First-principles data

CCSD(T)//ωB97X-D3(BJ) run on dissociative ionization channel Mg(allyl)(g) + e⁻ → Mg(g) + allyl⁺(g) + 2 e⁻ (remark: not checked against measurements) finished: thermochemical onset at 0 K = 8.67 eV
B2GP-PLYP-D3(BJ)//ωB97X-D3(BJ) run on gas-phase dissociative ionization e⁻ + AlCl(SMe) → Al(SMe) + Cl⁺ + 2 e⁻ (remark: not checked against measurements) finished: thermochemical onset at 0 K = 16.22 eV